First-principles data

[LAK on r²SCAN geometries] InGaZnO4 with an amorphous structure, Zn atom (bonded to 4 O; 2.46 Å from the defect) at interstitial H (charge +1; as a hydroxyl; nearest metals Zn at 2.3 Å, Zn at 2.5 Å, In at 2.5 Å, In at 2.6 Å and In at 2.8 Å) (remark: such values missed their lab check; a learned potential made the glass): ⁶⁷Zn NMR quadrupolar coupling parameter C_Q = -22.8 MHz